DFT results

A pair made of carbon incorporated on the oxygen sublattice and calcium incorporated on the hafnium sublattice (C_O–Ca_Hf) in monoclinic HfO₂ (charge 0, spin 1, on the O site with 3 Hf at a mean 2.08 Å, about C1 symmetry, nucleus: Hf with 6 O at 2.10 to 2.17 Å and 1 C at 2.34 Å, 2.34 Å from the atom with the most spin) was studied in hybrid DFT (HSE06) (remark: the isotropic part lacks core polarization), where its isotropic ¹⁷⁷Hf hyperfine coupling a equals 54.6 MHz and its axial ¹⁷⁷Hf hyperfine coupling b (A∥ = a + 2b) equals 5.25 MHz.
Within r2SCAN on HSE06 geometries, a pair made of titanium incorporated on the hafnium sublattice and a silicon vacancy (Ti_Hf–V_Si) in hafnon (HfO₄Si) (charge -3, spin 1/2, about Cs symmetry, nucleus: Hf with 8 O at 1.92 to 2.36 Å, 4.5 Å from the atom with the most spin) (remark: the isotropic part lacks core polarization) is found to have an isotropic ¹⁷⁷Hf hyperfine coupling a of 7.33 MHz and an axial ¹⁷⁷Hf hyperfine coupling b (A∥ = a + 2b) of 0.80 MHz.
Within r2SCAN on HSE06 geometries, a pair made of lanthanum incorporated on the zirconium sublattice and yttrium incorporated on the hafnium sublattice (La_Zr–Y_Hf) in HfO₄Zr (Pc) (polar orthorhombic phase, Hf and Zr in alternate (001) planes, charge -1, spin 1/2, about C1 symmetry, nucleus: Hf with 7 O at 2.01 to 2.34 Å, 2.06 Å from the atom with the most spin) (remark: this charge is never the stable one; the isotropic part lacks core polarization) is found to have an isotropic ¹⁷⁷Hf hyperfine coupling a of -20.8 MHz and an axial ¹⁷⁷Hf hyperfine coupling b (A∥ = a + 2b) of -0.88 MHz.
Within PBEsol on HSE06 geometries, a pair made of calcium incorporated on the aluminum sublattice and hafnium incorporated on the aluminum sublattice (Ca_Al–Hf_Al) in alpha-Al₂O₃ (charge +1, spin 1/2, about C1 symmetry, nucleus: Hf with 6 O at 2.00 to 2.07 Å, part of the defect, 5.35 Å from the atom with the most spin) (remark: the isotropic part lacks core polarization) is found to have an isotropic ¹⁷⁷Hf hyperfine coupling a of -0.49 MHz and an axial ¹⁷⁷Hf hyperfine coupling b (A∥ = a + 2b) of 0.02 MHz.